## Cu5Pd [C2/m], (100) facet, 19.0-Å-thick slab
DFT (PBE) results
work function Φ: 4.8 eV

## NbTiO4 [Cmmm], (100) facet, 9.9-Å-thick slab
DFT (PBE) results
work function Φ: 4.8 eV